Calculated properties

Calculations on Rb2HfBr6 (I4/m) with DFT-r2SCAN yield a volume of 34.6 Å³ per atom.